Simulation summary

Within RPBE//rev-vdW-DF2, H2 dissociation (H2* → 2 H*) on Mo(110) with 1.7 preadsorbed Cp ligands per nm² (surface cell area 1.75 nm²) (remark: the clean surface's cell may differ in width) is found to have an E_TS(covered) − E_TS(clean), both relative to the gas phase of 0.06 eV.
Within r²SCAN+rVV10//rev-vdW-DF2, the reaction Ru(PF3)* → Ru* + PF3* on Ru(0001) precovered with 5.9 CO per nm² (surface cell area 1.02 nm²) (remark: the same calculation in rev-vdW-DF2 missed its lab check on clean surfaces' barriers; the clean surface's value is doubtful) is found to have an E_TS(covered) − E_TS(clean), both relative to the gas phase of 0.17 eV.